Computed values

LiBa2Cu3O6 (space group Fmmm), (111) slab, outermost layer O, subsurface LiCu2O3, from the bulk band edges
functional: DFT (r2SCAN)
valence band maximum below the vacuum level: 4.2 eV

rhombohedral chromic bromide, (01-15) slab, outermost layer Br, subsurface Br, from the bulk band edges
functional: r²SCAN+U+rVV10
CBM depth below vacuum: 5.0 eV

Zr5CN4 (space group R-3m), (0001) slab, outermost layer Zr, subsurface C and, on the other side, outermost layer N, subsurface Zr, N and Zr
functional: DFT (r2SCAN)
average surface formation energy: 2.73 J/m2
mean surface stress (fxx + fyy)/2 (tension positive): -2.2 N/m

Sr8Fe3N8 (space group C2/m), (010) slab, outermost layer Sr8Fe3N8, subsurface Sr8Fe3N8
functional: DFT (r2SCAN)
E_surf: 0.7 J/m2

Sr4AlNbO8 (space group P21/c), Li_Sr, Wyckoff site 4e at 0.21, 0.22, 0.55, growth conditions giving the lowest defect formation energy
functional: r²SCAN with HSE06 band edges
remark: further charges may be stable
defect formation energy at mid-gap: 0.68 eV

Ti2Ga3 (space group P4/m), (110) slab, outermost layer half a layer of Ga, subsurface TiGa
functional: DFT (r2SCAN)
work function: 4.3 eV

MgSnAsP (space group Cc), (001) surface, ending in half a plane of AsP over MgSn, from the bulk band edges
functional: r²SCAN+rVV10
valence band maximum below the vacuum level: 5.5 eV

Sc2Se3 (scandium sesquiselenide) (space group C2/m), Va_Sc, 2d position, fractional coordinates 0, 0.5, 0.5, optimal growth conditions for forming this defect
functional: r²SCAN with HSE06 band edges
defect formation energy at mid-gap: 0.97 eV